Computed values

| compound | case | method | remark | Rice-Wang change in the work of separation per solute atom (negative if embrittling) (solute left where the cleavage finds it) [eV] | change in the work of separation per area (solute left where the cleavage finds it) [J/m²] |
|---|---|---|---|---|---|
| La at the symmetric Σ7 [$\bar{1}$11] tilt grain boundary on the (321) plane in bcc Mo | solute concentration at the boundary of 1 atom/0.93 nm² | r2SCAN | only its sign was checked against measurements | -1.95 | -0.34 |